First-principles data

[r2SCAN+rVV10] a shorted capacitor of polar (Pca21) Hf0.5Zr0.5O2 (001) between O-ended RuO2(100) electrodes, 8 cation planes thick, ordered alloy, rutile RuO2 strained to fit the film, abrupt single-domain model, polarization counted from cubic fluorite, polarized from bottom to top, with one O moved from the film's outermost layer into the electrode at the top interface, one per 79 Å², neutral cell (remark: not checked against measurements; an energy is sensitive to spin; the moved atom left the layer that it was put in; the defect is spread over several sites; an unfinished lab check has two electrodes in the wrong order; the film became distorted at an interface): energy to remove that O from the film and insert it into the electrode = 4.29 eV
[PBEsol with a finer k-mesh on r2SCAN+rVV10 geometries] a shorted capacitor of polar (Pca21) Hf0.5Zr0.5O2 (001) between Pt(111) electrodes, 8 cation planes thick, ordered alloy, fcc Pt strained to fit the film, abrupt single-domain model, polarization counted from cubic fluorite, polarized from bottom to top, with one O moved from the film's outermost layer into the electrode at the top interface, one per 53 Å², neutral cell (remark: not checked against measurements; the electrode is strained by up to 5.7%; an unfinished lab check has two electrodes in the wrong order): energy to remove that O from the film and insert it into the electrode = 3.69 eV